First-principles data

Compound; System; Method; Remark; Result
gaseous Ru(dmpd); name: (2,4-dimethylpentadienyl)ruthenium; ωB97M-V//ωB97X-D3(BJ); -; "ΔE_relax (cation, neutral geometry → cation geometry) -0.19 eV; negative-ion energy change on relaxing from the neutral's geometry -0.11 eV"
gaseous SbI2; name: antimony diiodide; ωB97M-V//ωB97X-D3(BJ); -; ΔE_relax (cation, neutral geometry → cation geometry) -0.02 eV
gaseous Ir(O)H2; name: dihydridooxoiridium; ωB97M-V//ωB97X-D3(BJ); -; "ΔE_relax (cation, neutral geometry → cation geometry) -0.76 eV; negative-ion energy change on relaxing from the neutral's geometry -0.19 eV"
gaseous SiMe2(iBu); name: isobutyldimethylsilicon; ωB97M-V//ωB97X-D3(BJ); -; "ΔE_relax (cation, neutral geometry → cation geometry) -1.13 eV; negative-ion energy change on relaxing from the neutral's geometry -0.60 eV"
gaseous BH2(OH); name: hydroxyborane; ωB97M-V//ωB97X-D3(BJ); -; ΔE_relax (cation, neutral geometry → cation geometry) -0.78 eV
gaseous IrCl(CO)2; name: dicarbonylchloroiridium; ωB97M-V//ωB97X-D3(BJ); -; "ΔE_relax (cation, neutral geometry → cation geometry) -0.26 eV; negative-ion energy change on relaxing from the neutral's geometry -0.44 eV"
gaseous SiMe(OMe)3; name: trimethoxy(methyl)silane; ωB97M-V//ωB97X-D3(BJ); -; ΔE_relax (cation, neutral geometry → cation geometry) -0.72 eV
gaseous AsF2; name: arsenic difluoride; ωB97M-V//ωB97X-D3(BJ); -; "ΔE_relax (cation, neutral geometry → cation geometry) -0.18 eV; negative-ion energy change on relaxing from the neutral's geometry -0.20 eV"
gaseous HNCO; name: isocyanic acid; ωB97M-V//ωB97X-D3(BJ); -; ΔE_relax (cation, neutral geometry → cation geometry) -0.12 eV
gaseous Ta(OH); name: hydroxotantalum; ωB97M-V//ωB97X-D3(BJ); a ground state's spin is unsure; ΔE_relax (cation, neutral geometry → cation geometry) -0.07 eV
gaseous C2Cl4; name: tetrachloroethylene; ωB97M-V//ωB97X-D3(BJ); -; ΔE_relax (cation, neutral geometry → cation geometry) -0.28 eV
gaseous RuO2(OH)2; name: dihydroxodioxoruthenium; ωB97M-V//ωB97X-D3(BJ); -; "ΔE_relax (cation, neutral geometry → cation geometry) -0.35 eV; negative-ion energy change on relaxing from the neutral's geometry -0.44 eV"
gaseous [LiH]2; name: lithium hydride dimer; ωB97M-V//ωB97X-D3(BJ); -; ΔE_relax (cation, neutral geometry → cation geometry) -1.18 eV
gaseous SO2I2; name: diiododioxosulfur; ωB97M-V//ωB97X-D3(BJ); -; "negative of the cation's reorganisation energy from the neutral geometry (cation fragments into a loose complex) -2.04 eV; negative-ion energy change on relaxing from the neutral's geometry -1.12 eV"
gaseous PtF; name: platinum monofluoride; ωB97M-V//ωB97X-D3(BJ); a ground state's spin is unsure; ΔE_relax (cation, neutral geometry → cation geometry) -0.10 eV
gaseous IrMeF3; name: trifluoro(methyl)iridium; ωB97M-V//ωB97X-D3(BJ); a ground state's spin is unsure; "ΔE_relax (cation, neutral geometry → cation geometry) -1.54 eV; negative-ion energy change on relaxing from the neutral's geometry -0.52 eV"
gaseous Ru(PF3)3; name: tris(trifluorophosphine)ruthenium; ωB97M-V//ωB97X-D3(BJ); a ground state's spin is unsure; "ΔE_relax (cation, neutral geometry → cation geometry) -1.24 eV; negative-ion energy change on relaxing from the neutral's geometry -0.67 eV"
gaseous ZrH3; name: zirconium trihydride; ωB97M-V//ωB97X-D3(BJ); -; ΔE_relax (cation, neutral geometry → cation geometry) -0.28 eV
gaseous ZnMe(NMe2); name: (dimethylamido)(methyl)zinc; ωB97M-V//ωB97X-D3(BJ); a structure keeps a stray imaginary mode; ΔE_relax (cation, neutral geometry → cation geometry) -0.18 eV
gaseous B(allyl)Me2; name: (allyl)dimethylborane; ωB97M-V//ωB97X-D3(BJ); -; ΔE_relax (cation, neutral geometry → cation geometry) -0.55 eV
gaseous WO2(NH2)2; name: diamidodioxotungsten; ωB97M-V//ωB97X-D3(BJ); -; ΔE_relax (cation, neutral geometry → cation geometry) -0.14 eV
gaseous Te(NHMe)2; name: bis(methylamido)tellurium; ωB97M-V//ωB97X-D3(BJ); -; ΔE_relax (cation, neutral geometry → cation geometry) -0.68 eV
gaseous WH2Cl4; name: tetrachlorodihydridotungsten; ωB97M-V//ωB97X-D3(BJ); -; "positive-ion energy change on relaxing from the neutral's geometry (ion undergoes rearrangement) -2.64 eV; negative-ion energy change on relaxing from the neutral's geometry -0.39 eV"
gaseous Au(PF3); name: (trifluorophosphine)gold; ωB97M-V//ωB97X-D3(BJ); -; "ΔE_relax (cation, neutral geometry → cation geometry) -0.23 eV; negative-ion energy change on relaxing from the neutral's geometry -1.02 eV"
gaseous RuClBr3; name: tribromochlororuthenium; ωB97M-V//ωB97X-D3(BJ); -; ΔE_relax (cation, neutral geometry → cation geometry) -0.05 eV
gaseous GaMe(CF3); name: methyl(trifluoromethyl)gallium; ωB97M-V//ωB97X-D3(BJ); -; "ΔE_relax (cation, neutral geometry → cation geometry) -1.20 eV; negative-ion energy change on relaxing from the neutral's geometry -0.50 eV"
gaseous OsCl4; name: osmium tetrachloride; ωB97M-V//ωB97X-D3(BJ); a ground state's spin is unsure; "ΔE_relax (cation, neutral geometry → cation geometry) -1.10 eV; negative-ion energy change on relaxing from the neutral's geometry -0.50 eV"
gaseous Si(OMe)3(OCH2CF3); name: trimethoxy(2,2,2-trifluoroethoxy)silane; ωB97M-V//ωB97X-D3(BJ); -; ΔE_relax (cation, neutral geometry → cation geometry) -0.86 eV
gaseous AlMe3(C2H4); name: (ethylene)trimethylaluminium; ωB97M-V//ωB97X-D3(BJ); -; ΔE_relax (cation, neutral geometry → cation geometry) -0.94 eV
gaseous PbI2; name: lead diiodide; ωB97M-V//ωB97X-D3(BJ); -; "positive-ion energy change on relaxing from the neutral's geometry (ion undergoes rearrangement) -0.60 eV; negative-ion energy change on relaxing from the neutral's geometry -0.26 eV"
gaseous Ti(NMe2)4; name: tetrakis(dimethylamido)titanium (TDMAT); ωB97M-V//ωB97X-D3(BJ); -; ΔE_relax (cation, neutral geometry → cation geometry) -0.73 eV
gaseous InI2; name: indium diiodide; ωB97M-V//ωB97X-D3(BJ); -; "ΔE_relax (cation, neutral geometry → cation geometry) -0.81 eV; negative-ion energy change on relaxing from the neutral's geometry -0.69 eV"